Simulation summary

At the DD-PBE0 on HSE06 geometries level, a Hg_Hf center in monoclinic hafnia in P2_1/c (charge state -1, total spin 1/2, approximate point group C1) shows a net spin on all the Hf atoms of -0.01 electrons, a net spin on all the Hg atoms of 0.20 electrons and a net spin on all the O atoms of 0.82 electrons.